{"compound": "Ge2Te3", "space_group": "P-31m", "method": "HSE", "calculated direct band gap [eV]": 0.90}
{"compound": "Zn6VO4(PO4)3", "space_group": "P1", "method": "PBE0", "calculated direct band gap [eV]": 6.16, "crystallographic density Dx [g/cm³]": 3.74, "energy above the convex hull of competing phases [meV atom⁻¹]": 2}